Computed values

According to r2SCAN meta-GGA, Cd4TeS3 [R3m] has a r2SCAN gap without the coupling of 0.26 eV. According to r2SCAN meta-GGA, YNaRbF5 [C2/c, #15] has a r2SCAN gap without the coupling of 7.10 eV. At the r2SCAN meta-GGA level, MoW2Te4Se2 [P-6m2, #187] shows a r2SCAN gap without the coupling of 0.24 eV. According to r2SCAN meta-GGA, AlAuAg2F6 [C2/m, #12] has a r2SCAN gap without the coupling of 1.80 eV.